Calculated properties

According to r2SCAN, tetragonal Fe6GaSb3 in P4/mmm has an energy of formation of 0.10 eV per atom.